1. added B atom in a-Ni50Zr50, starting positions at the largest voids, after relaxation, mean over sites: RPBE on r²SCAN geometries (remark: the same calculation in r2SCAN missed its lab check; a learned potential made the glass; single hops understate the barrier to diffusion) barrier of the easiest single hop 0.84 eV